Computed values

With TASK on r2SCAN+rVV10 geometries, we obtain for 2H-stacked WSe$_{2}$ (P63/mmc) in which manganese substitutes for 4.17% of the tungsten atoms (impurity density 6.7×10²⁰ cm⁻³) (bulk, neutral dopants in a periodic supercell, pristine r2SCAN+rVV10 lattice constants, C2v site symmetry, SOC neglected) (remark: not checked against measurements; another form is close in energy, and other methods may prefer it; one dopant per cell can't show mixed charge states) a ratio of free-carrier concentration in the host bands to dopant concentration of 0.00. Calculations on rutile GeO2 (P42/mnm) with Mo on 4.17% of the Ge sites (1.5×10²¹ cm⁻³) (periodic array of neutral dopants, at the undoped r2SCAN lattice, no spin-orbit coupling) with DFT-r2SCAN (remark: not checked against measurements; one dopant per cell can't show mixed charge states) yield a ratio of free-carrier concentration in the host bands to dopant concentration of 0.00. Calculations on heavily thallium-doped 3C-SiC (F-43m, doping concentration 3.0×10²¹ cm⁻³, 6.25% C-site substitution) (periodic array of neutral dopants, at the undoped r2SCAN lattice, no spin-orbit coupling) with HSE06 on r2SCAN geometries (remark: not checked against measurements; one dopant per cell can't show mixed charge states) yield a ratio of free-carrier concentration in the host bands to dopant concentration of 0.00. Calculations on InP (F-43m) with Sc on 1.56% of the In sites (3.1×10²⁰ cm⁻³) (periodic array of neutral dopants, at the undoped r2SCAN+rVV10 lattice, no spin-orbit coupling) with DFT-r2SCAN (remark: not checked against measurements) yield a ratio of free-carrier concentration in the host bands to dopant concentration of 0.00. With LAK on r2SCAN geometries, we obtain for heavily O-doped GaAlAs$_{2}$ (P-4m2) with 1.56% substitution on the As sublattice (3.4×10²⁰ cm⁻³) (ordered alloy, periodic array of neutral dopants, at the undoped r2SCAN lattice, site symmetry mm2, no spin-orbit coupling) (remark: not checked against measurements; another form is close in energy, and other methods may prefer it; one dopant per cell can't show mixed charge states) a ratio of free-carrier concentration in the host bands to dopant concentration of 0.00.